Simulation summary

When TaNbRu3Co3 (P4mm) is calculated with HSE06 hybrid DFT, the formation energy is 0.04 eV per atom.
We ran DFT (PBEsol) on Zn$_{6}$SeTe$_{5}$ (R3) and found that its formation energy is -0.43 eV per atom.
We ran HSE06 hybrid DFT on W$_{3}$In (Pm-3n) and found that its formation energy is 0.44 eV per atom.
When Ba$_{2}$SrRuSe$_{6}$ (I4/m) is calculated with DFT (PBEsol), the formation energy is -1.11 eV per atom.